Computed values

ordered Sn0.125Ge0.875 (R3, no. 146) (under biaxial strain of +1.2% in the (0001) plane) was studied in GFN1-xTB (tight binding), where its density of states within about 0.2 eV of the Fermi energy equals 0.376 states/eV per atom, its elastic strain energy equals 2.273 meV atom⁻¹ and its mean biaxial stress (tension positive) equals 1.145 GPa.
ordered Cd0.5Zn0.5O (P-4m2, no. 115) was studied in PBE0, where its computed direct gap Eg,dir equals 2.140 eV.
Within r²SCAN, L12 MnNi3 is found to have a magnetization M of 1.39 Bohr magnetons per atom. As measured, MnNi3 (Pm-3m) has a saturation moment per atom of 1.02 μB (atomically ordered).
Sn5SiGe6 (P31m) (+3% shear strain between [1-100] and [11-20]) was studied in r²SCAN, where its ⟨dNN⟩ equals 2.541 Å, its minimum first-shell coordination distance d_min of Ge equals 2.413 Å and its d_max from Ge to its first coordination shell equals 2.692 Å.
the titanium vanadium silicide TiV4Si3 (I4/mcm, no. 140) (under biaxial strain of -1.5% in the (001) plane) was studied in r²SCAN, where its atomic volume equals 13.0 Å3/atom.
hafnium orthosilicate (Cmmm, no. 65) was studied in GGA-PBE, where its computed direct gap Eg,dir equals 1.833 eV.
Within PBE+U, the Eu-Ni-Ga compound Eu4NiGa12 (Im-3m, no. 229) is found to have a highest spin moment of any atom of 6.690 μB.
MnCoP (Pnma) (-1.5% biaxial strain in the (100) plane, other dimensions held) was studied in GGA-PBEsol, where its ⟨dNN⟩ equals 2.201 Å, its minimum first-shell coordination distance d_min of P equals 2.128 Å and its d_max from P to its first coordination shell equals 2.459 Å.
Within MACE-MPA-0 (machine-learned potential), FeNiC2O6 (R-3, no. 148) (remark: not the ground state) is found to have a bulk modulus K of 114 GPa.
Within PET-OMat-S+D3(BJ) (machine-learned potential), the gallium aluminum arsenide GaAl2As3 (P3m1, no. 156) is found to have an atomic volume of 22.8 Å3/atom.
Within GGA-PBEsol, the cobalt palladium nickel germanide CoPdNi2Ge4 (Pm, no. 6) is found to have an a-axis lattice constant of 5.429 Å, a lattice parameter b of 3.406 Å, a c of 5.927 Å, a crystal density of 8.686 g cm⁻³, a ⟨dNN⟩ of 2.351 Å and a β (conventional cell) of 90.30 degrees.
Within HSEsol, Bi3SbTe6 (Pm) (+3% biaxial strain in the (001) plane) is found to have a computed energy band gap of 0.32 eV.
Within LAK, a sheet of MnBiSbTe4 is found to have an EA of 3.72 eV.
Within MACE-MPA-0 (machine-learned potential), Li4SrSe2I2 (P4/mmm) is found to have a min. optical phonon freq. at Γ (imag. as negative) of 22.44 cm^-1.
Within LDA, MgCdNF (P3m1, no. 156) (remark: doubtful; without LO-TO splitting) is found to have an ω_max(Γ) of 569 cm^-1.
Within SevenNet-l3i5 (machine-learned potential), the Mn-Fe-Ni compound MnFeNi2 (Pmmm, no. 47) (under biaxial strain of -1.2% in the (001) plane) is found to have an elastic strain energy of 3.104 meV atom⁻¹ and a mean biaxial stress (tension positive) of -3.676 GPa.
Within GGA-PBE, ordered Na0.25Li0.75H (Pmmm, no. 47) (biaxially strained by +1.5% in the (100) plane, cell otherwise fixed) is found to have an electron band mass of 0.38 m₀.
A sheet of CuSe was studied in GGA-PBE, where its ⟨dNN⟩ equals 2.448 Å, its distance between the outermost atomic planes equals 3.196 Å, its a-axis lattice constant equals 3.708 Å and its ⟨dNN⟩ (Cu site, 8-fold coordination) equals 2.535 Å.
Within PET-OMat-S (machine-learned potential), the Fe-Ni compound Fe5Ni (Cmmm, no. 65) is found to have a bulk modulus K of 146 GPa.
Within LDA, CoNiSi2As2 (R3m, no. 160) is found to have a heat of formation of -0.18 eV/atom.
Within GGA-PBE, ordered Cd0.25Zn0.75S0.5Se0.5 (P3m1, no. 156) (under biaxial strain of -2.4% in the (0001) plane) is found to have an electron band mass of 0.11 m₀.
NbWCN (Pmma) (-4.5% biaxial strain in the (001) plane) was studied in r²SCAN, where its a-axis lattice constant equals 5.298 Å, its lattice parameter b equals 2.828 Å, its c equals 5.277 Å, its crystal density equals 12.72 g cm⁻³, its ⟨dNN⟩ equals 2.145 Å and its minimum first-shell coordination distance d_min of W equals 2.135 Å.
Ti4MoCN4 (R3m) was studied in SCAN, where its atomic volume equals 9.7 Å3/atom.
HfO2 (P42/nmc) was studied in PET-OMat-S+D3(BJ) (machine-learned potential), where its elastic stiffness constant C44 equals 26.62 GPa and its polycrystalline Poisson's ratio ν (Hill average) equals 0.330. Experiment gives HfO2 (phase not stated) a Poisson's ratio of 0.2.